PBEsol ΔSCF on r2SCAN+rVV10 geometries predicts that an O atom (bonded to P, and to Cu of the surface) of intact adsorbed POCl3 on bare Cu(111) slab (coverage 1.14 per nm²) (remark: its lab check passed, but had no case like this; at best metastable, as a reacted form is lower) has an E_B(O 1s) (E_F = 0, calibrated to one experimental line) of 531.93 eV.